First-principles data

A Ga atom (bonded to 4 O and 1 H; to 4 O without the defect; 1.70 Å from the defect) at an O vacancy holding one H (charge +1; as H on metal; the missing O was bonded to 3 Ga; nearest metals Ga at 1.7 Å, Ga at 2.1 Å, Ga at 2.3 Å, Ga at 3.3 Å and Ga at 3.3 Å) in glassy Ga2O3 was studied in r²SCAN (remark: such values missed their lab check; a learned potential made the glass), where its nuclear quadrupole coupling constant C_Q of ⁷¹Ga equals 15.3 MHz and its EFG asymmetry parameter η equals 0.69.
A Ga atom (bonded to 5 O at 1.90 to 2.18 Å) (the lower in coupling of 2 such) in amorphous InGaO_x (In/Ga = 1/2) (defect-free, quenched sample 4) was studied in r²SCAN (remark: such values missed their lab check; a learned potential made the glass), where its nuclear quadrupole coupling constant C_Q of ⁷¹Ga equals -11.1 MHz and its EFG asymmetry parameter η equals 0.57.
Within r²SCAN, a Ga atom (bonded to 5 O; 3.66 Å from the defect) at an O vacancy holding two H (charge 0; as two H on metals; the missing O was bonded to 3 Ga; nearest metals Ga at 1.9 Å, Ga at 1.9 Å, Ga at 2.1 Å, Ga at 3.1 Å and Ga at 3.6 Å) in amorphous InGaO_x (In/Ga = 1/5) (remark: such values missed their lab check; a learned potential made the glass) is found to have a nuclear quadrupole coupling constant C_Q of ⁷¹Ga of -23.4 MHz and an EFG asymmetry parameter η of 0.81.
Within r²SCAN, a Ga atom (neighbours O at 1.80, 1.80, 1.87 and 1.88 Å; nearest metal Zn at 2.73 Å; 3.31 Å from the defect) at interstitial H (charge +1; as a hydroxyl; nearest metals Zn at 2.4 Å, Zn at 2.4 Å, Zn at 2.6 Å, Ga at 2.7 Å and Zn at 2.7 Å) in amorphous GaZnO_x (Ga/Zn = 1/1) (remark: such values missed their lab check; a learned potential made the glass; includes a lasting rearrangement of the glass) is found to have a nuclear quadrupole coupling constant C_Q of ⁷¹Ga of -20.4 MHz and an EFG asymmetry parameter η of 0.22.
Within HSE06 on r²SCAN geometries, a Ga atom (bonded to 5 O; 3.70 Å from the defect) at interstitial H (charge +1; as a hydroxyl; nearest metals Ga at 2.4 Å, Ga at 2.5 Å, Ga at 2.7 Å, Ga at 3.1 Å and Ga at 3.4 Å) in amorphous GaZnO_x (Ga/Zn = 5/1) (remark: such values missed their lab check; a learned potential made the glass; includes a lasting rearrangement of the glass) is found to have a nuclear quadrupole coupling constant C_Q of ⁷¹Ga of -10.9 MHz.
Within HSE06 on r²SCAN geometries, a Ga atom (bonded to 5 O at 1.87 to 2.06 Å) in a-InGaZnO (In:Ga:Zn = 1:4:1) (defect-free, quenched sample 6) (remark: such values missed their lab check; a learned potential made the glass) is found to have a nuclear quadrupole coupling constant C_Q of ⁷¹Ga of -11.9 MHz.